First-principles data

| formula | space group | case | theory | remark | result |
|---|---|---|---|---|---|
| BiCu₂O₄ | I4₁/a, No. 88 | (211) facet, O termination above BiO | r²SCAN | - | work function Φ 5.35 eV |
| HfSiO₄ | I4₁/amd, No. 141 | La_Hf–v_O complex | HSE06 | some electrons of v_O(-3) may be the host's own | binding energy (isolated defects minus complex) for n-type limit, E_F = E_c -1.04 eV |